Compound & Space group & System & Functional & Remark & Density of electronic states g(E) within roughly 0.2 eV on either side of the Fermi level [states/eV per atom] \\
\hline
TiSTe & - & atomically thin sheet, uniaxial strain εxx = +2%, x ∥ shortest lattice vector & r2SCAN+SOC & doubtful & 0.252 \\
ordered Ge0.25Si0.75C & No. 25 & biaxially strained by -3% in the (001) plane, cell otherwise fixed & LAK & - & 0.185 \\